Simulation summary

- amorphous In-Ga-Zn oxide (In:Ga:Zn = 3:2:1), In atom (with a share of the trapped electrons; neighbours O at 2.11, 2.11, 2.21, 2.45 and 2.50 Å; nearest metal Ga at 3.05 Å; 3.49 Å from the defect) at interstitial H (charge -1; as a hydroxyl; nearest metals Ga at 2.5 Å, In at 2.7 Å, In at 2.9 Å, In at 2.9 Å and In at 3.0 Å): r2SCAN (remark: a learned potential made the glass; it may ionize in a larger cell; metals trap two of the electrons, and in HSE06 such forms are almost never as stable as charge +1; includes a lasting rearrangement of the glass) gain of s electrons in the atom's sphere (relative to the same atom without the defect) 0.08
- vitreous HfSiO4, reaction Hf-O + CH3OH → Hf-OCH3 + H-O of one molecule with one Hf-O bond, one representative bond of length 2.11 Å between the attacked Hf (bound to 6 O) and the departing O (bound to 1 Si and 2 Hf, at 92° and 135° to the bond): r2SCAN+rVV10 (remark: barely checked against measurements; a learned potential made the glass; other bonds change too; probably about 0.2 eV too low, to judge by coupled cluster on molecules; the search is unsure in glasses with a metal; the attacked bond doesn't fully break) transition-state energy (relative to the free gas and the empty glass) 1.36 eV, activation barrier (from the molecule's lowest state beside the bond) 1.11 eV
- hydroxylated m-ZrO2(-111) with 4.5 bridging OH per nm², reaction O-H* + AlMe2(OiPr) → O-AlMe(OiPr)* + CH4 (first ligand exchange), computational cell spanning 1.33 nm^2: transition-state theory on rev-vdW-DF2//r2SCAN+rVV10 (remark: r2SCAN+rVV10 missed its lab check on barriers) log10 of the rate constant of crossing the barrier in s⁻¹ (from the adsorbed state, 100 °C) 6.3, log10 of the rate constant of crossing the barrier in s⁻¹ (from the adsorbed state, 200 °C) 7.7, log10 of the rate constant of crossing the barrier in s⁻¹ (from the adsorbed state, 300 °C) 8.7, log10 of the rate constant of crossing the barrier in s⁻¹ (from the adsorbed state, 400 °C) 9.4
- reaction of [Ge(H2O)4]²⁺ with C4H4O6²⁻ in water to give [Ge(C4H4O6)(H2O)] and 3 H2O, ligand, in any protonation state: L-tartrate: ωB97M-V/C-PCM//B3LYP-D4 with no outer waters (remark: the same calculation in ωB97M-V/SMD missed its lab check) log10 of the binding constant at 25 °C 37.6
- amorphous In-Zn-O with In:Zn = 1:1, O atom (bonded to 1 In and 3 Zn; 2.55 Å from the defect) at interstitial H (charge -1; as H on metal; nearest metals In at 1.9 Å, Zn at 2.0 Å, In at 2.2 Å, In at 3.0 Å and In at 3.4 Å): r2SCAN (remark: not checked against measurements; a learned potential made the glass; usually not the lowest form at this charge; includes a lasting rearrangement of the glass; without the cell's charged background, about 0.2 eV higher per unit of positive charge; with the core hole its sign may differ) initial-state O 1s binding-energy shift (relative to its element's mean in the defect-free film) -0.20 eV, initial-state O 1s binding-energy shift (relative to the same atom without the defect) -0.26 eV
- fluorine at the coincidence-lattice interface between Ru(0001) and the O-terminated (0001) face of α-quartz SiO2, one solute per 0.82 nm² of interface, lattice-matched at 13:4 surface cells with a 13.9° twist, mismatch strain of -0.9% and -0.9% taken up by SiO2: RPBE (remark: not checked against measurements; an idealized interface, with no sites tried inside the SiO2; a lower, rearranged form isn't counted; may depend strongly on the coverage) segregation energy from a substitutional site in bulk Ru (negative if bound) (most stable site) -3.79 eV
- Si(111), with one H on each top Si atom, etch step (*Si)2SiI2 + I2(g) → (*Si)SiI3 + *SiI (I2 breaking the Si-Si back bond; once the site has reacted with 1 HI), 1.15 nm² cell: rev-vdW-DF2//r2SCAN+rVV10 (remark: not checked against measurements) adsorption energy before reaction (negative if bound) -0.64 eV
- SiH3Cl adsorbed on the silicon-terminated (112) face of tetragonal WSi2 already covered with 6.4 bromine atoms per square nanometer, periodic surface cell of 1.24 square nanometres: r2SCAN+rVV10//rev-vdW-DF2 (remark: the same calculation in rev-vdW-DF2 missed its lab check on clean surfaces; the surface itself rearranges; the layer has a lower arrangement that the search missed) adsorption energy (negative if bound) -0.38 eV, change in adsorption energy from the clean surface (positive if weaker) -0.03 eV
- 3-layer stack of α-In2Se3-type Ga2Se3 (fourfold side down) in AbBcA BcCaB CaAbC stacking, site order: bottom to top, uppercase = anion: LDA (remark: not checked against measurements) lattice constant (fixed at the lone layer's) 3.736 Å
- amorphous In-Ga-O with In:Ga = 1:2, H atom (neighbours Ga at 1.71 Å (which has 4 O), In at 2.04 Å (5 O), In at 2.34 Å (5 O); nearest O at 2.40 and 2.41 Å) at an O vacancy holding one H (charge +1; as H on metal; the missing O was bonded to 3 In and 1 Ga; nearest metals Ga at 1.9 Å, In at 2.1 Å, In at 2.3 Å, In at 2.7 Å and In at 3.6 Å): LAK on r2SCAN geometries (remark: such values missed their lab check, which had only other elements; a learned potential made the glass) quadrupole coupling C_Q of ²H 0.045 MHz, field-gradient asymmetry η 0.67
- reaction Ni(dmap)* → Ni* + dmap* on Al/Ni-terminated NiAl(110) precovered with 5.3 Al(CH3) per nm², 0.94 nm² cell, dmap: 1-dimethylamino-2-propoxide: optB88-vdW//rev-vdW-DF2 (remark: the same calculation in rev-vdW-DF2 missed its lab check on clean surfaces' barriers; the saddle has no imaginary mode on a rigid slab; a lower path may have been missed; DFT didn't follow the whole path) activation barrier from the adsorbed reactant 0.40 eV
- a-In–Ga–Zn–O with cation ratio In:Ga:Zn = 1:3:2, Ga atom (bonded to 4 O at 1.82 to 2.00 Å), sample 6, generated by quenching, no defect introduced: r2SCAN with semicore states (remark: such values missed their lab check; a learned potential made the glass) quadrupole coupling C_Q of ⁷¹Ga 28.5 MHz
- Ta(CH3OH)(CH3O)4(NH2) adsorbed on the N-terminated (10-11) surface of ε-TaN: rev-vdW-DF2 (remark: some starts fell apart, so it may be short-lived) shortest bond from adsorbate Ta to surface N 2.25 Å, shortest bond from adsorbate Ta to surface Ta 3.04 Å, shortest bond from adsorbate O to surface Ta 2.01 Å, shortest bond from adsorbate N to surface Ta 2.17 Å, longest Ta-O bond length within the adsorbate 2.40 Å, longest C-O bond length within the adsorbate 1.44 Å
- α-cristobalite SiO2(101) with a single-silanol density of 4.9 nm⁻², band of the symmetric Hf-Cl stretch of Cl bonded to Hf (mixed with the skeletal bend at Hf bonded to three Cl and three O; one mode per cell) at the reacting site after the step Ta-O-H* + HfCl4 → Ta-O-HfCl3* + HCl (earlier: TaCl5 binds at O-H and loses Cl as HCl, then H2O replaces the grafted group's Cl with OH, releasing HCl (four times)), slab model with a cell area of 1.6 nm²: rev-vdW-DF2 (remark: not checked against measurements; the product may have lower forms; less sure, as it couples to atoms that were held) infrared intensity (per cell, field normal to the surface) 6.0 km/mol
- reaction ZrCpCl3* → ZrCpCl2* + Cl* on Al-terminated D023-ZrAl3(110): harmonic transition-state theory on r2SCAN+rVV10//rev-vdW-DF2 (remark: the same calculation in rev-vdW-DF2 missed its lab check on barriers) log10 of the forward rate constant in s⁻¹ (200 °C) 11.4, log10 of the forward rate constant in s⁻¹ (300 °C) 11.6, log10 of the forward rate constant in s⁻¹ (400 °C) 11.7, log10 of the backward rate constant in s⁻¹ (300 °C, per site at unit coverages) 6.8, log10 of the reaction probability per collision from the gas (300 °C) 0.0
- In2O3 (Ia-3) with Ti on 1.56% of the In sites (4.8×10²⁰ cm⁻³), periodic array of neutral dopants, site beside 6 O, at the undoped r2SCAN lattice, site symmetry 2, no spin-orbit coupling: TASK on r2SCAN geometries (remark: not checked against measurements; another form is close in energy, and other methods may prefer it) mean energy of the lowest Ti d level in the conduction band (above the valence band edge) 4.03 eV, bottom of the lowest Ti d level in the conduction band (above the valence band edge) 3.84 eV, top of the lowest Ti d level in the conduction band (above the valence band edge) 4.36 eV, filling of the lowest Ti d level in the conduction band 0.0 %, share on Ti of the lowest Ti d level in the conduction band 75 %
- the reaction HCOOH* → HCOO* + H* on Ru(0001) precovered with 5.9 Cl per nm², 1.02 nm² cell: harmonic transition-state theory on rev-vdW-DF2 (remark: this method missed its lab check on clean surfaces' barriers) log10 of the forward rate constant in s⁻¹ (200 °C) 10.6, log10 of the forward rate constant in s⁻¹ (300 °C) 11.0, log10 of the forward rate constant in s⁻¹ (400 °C) 11.3, log10 of the backward rate constant in s⁻¹ (300 °C, per site at unit coverages) 4.9
- (-111) HfF4 surface, reaction Hf* + F* + CH3OH(g) → Hf(OCH3)* + HF(g) at a top Hf atom (originally bonded to 6 F), in-plane supercell area: 1.78 nm2: ωB97M-V//r2SCAN+rVV10 (remark: not checked against measurements) reaction energy of the ligand's uptake 0.04 eV
- amorphous In-Zn oxide (In:Zn = 2:1), In atom (bonded to 6 O; 3.89 Å from the defect) at an O vacancy holding two H (charge 0; as two H on metals; the missing O was bonded to 4 In; nearest metals In at 2.1 Å, In at 2.3 Å, In at 2.4 Å, In at 2.8 Å and Zn at 3.7 Å): HSE06 on r2SCAN geometries (remark: such values missed their lab check, which had only other elements; a learned potential made the glass) quadrupole coupling C_Q of ¹¹⁵In 96 MHz
- hydroxylated monoclinic HfO2(-111), with 2.3 terminal OH and 2.3 bridging OH per nm², reaction O-H* + O-Sn(NMe2)3* → (O)2Sn(NMe2)2* + HNMe2 (later ligand exchange; following O-H* + Sn(NMe2)4 → O-Sn(NMe2)3* + HNMe2; the grafted Sn is bonded to two O of the surface), 1.31 nm² cell: rev-vdW-DF2//r2SCAN+rVV10 (remark: r2SCAN+rVV10 missed its lab check on barriers) activation barrier 1.01 eV, reverse barrier (from the adsorbed products) 0.39 eV
- gas-phase reaction Ta(N(CH3)2)5 + CH3 → Ta(CH3NCH2)(N(CH3)2)4 + CH4: transition-state theory with Eckart tunneling on PW6B95-D3(BJ)//ωB97X-D3(BJ) (remark: not checked against measurements) log10 of the rate constant in cm³ molecule⁻¹ s⁻¹ (100 °C, high-pressure limit) -15.5, log10 of the rate constant in cm³ molecule⁻¹ s⁻¹ (200 °C, high-pressure limit) -15.1, log10 of the rate constant in cm³ molecule⁻¹ s⁻¹ (300 °C, high-pressure limit) -14.7, log10 of the rate constant in cm³ molecule⁻¹ s⁻¹ (400 °C, high-pressure limit) -14.4
- 3C-carborundum [No. 216], cobalt on the silicon site, 3C phase, 0 charge state, spin-1/2 state, near-Cs symmetry: PBEsol on HSE06 geometries (remark: another electronic state than HSE06's) net spin on all the C atoms 0.29 electrons, net spin on all the Co atoms 0.48 electrons, net spin on all the Si atoms 0.23 electrons
- bare Al(111) surface, surface Al atom (bonded to 7 Al, and to O and C of the adsorbate; 0.3 Å above the adsorbate-free surface's top heavy atom) beside reacted CO2 (split into O (on Al) and CO (on Al)), adsorption density 0.91 nm⁻²: RPBE ΔSCF on r2SCAN+rVV10 geometries (remark: its lab check passed, but had no case like this; other products may be lower) core-level Al 2p3/2 binding energy (from the Fermi level, calibrated to one measured line) 73.37 eV, core-level Al 2p3/2 binding-energy shift (relative to the substrate's own line) 0.73 eV
- a-In–Ga–Zn–O with cation ratio In:Ga:Zn = 2:1:3, O atom (bonded to 1 In and 2 Ga; 2.88 Å from the defect) at an O vacancy holding one H (charge +1; as H on metal; the missing O was bonded to 1 Ga and 3 Zn; nearest metals Zn at 1.8 Å, Zn at 2.0 Å, Zn at 2.3 Å, Ga at 2.9 Å and Zn at 3.4 Å): HSE06 on r2SCAN geometries (remark: such values missed their lab check; a learned potential made the glass) quadrupole coupling C_Q of ¹⁷O 5.74 MHz